Ga2Y3N5 (gallium yttrium nitride) [R3m, No. 160]; PBEsol; electron band mass: 0.17 m₀
RbCsHgTe [F-43m]; r²SCAN+D3(BJ); electron band mass: 0.34 m₀
CsRb2NaF4 (cesium rubidium sodium fluoride) [Imm2, No. 44]; r2SCAN; electron band mass: 0.53 m₀
Ba2HgS2Br2 [C2/m]; r2SCAN; electron band mass: 0.55 m₀